DFT results

With DFT-r2SCAN, we obtain for Al on Hf's site next to interstitial H in monoclinic HfO2 in P21/c a binding energy for Al_{Hf}⁰ + H_{i}⁺ -> (Al_{Hf}–H_{i})⁺ (energy cost of separating the pair) of 0.39 eV, a binding energy for Al_{Hf}⁻ + H_{i}⁺ -> (Al_{Hf}–H_{i})⁰ (energy cost of separating the pair) of 0.75 eV and a binding energy for Al_{Hf}⁻ + H_{i}⁻ -> (Al_{Hf}–H_{i})²⁻ (energy cost of separating the pair) of 0.03 eV.